DFT results

1. ZnAl$_{2}$SnSb$_{4}$ (I$\bar{4}$2m, tetragonal): DFT (r2SCAN) (remark: doubtful) electron effective mass 0.30 m_e
2. Sr$_{2}$H$_{4}$Se$_{3}$S (Cm, monoclinic): rVV10 (remark: doubtful) electron effective mass 0.31 m_e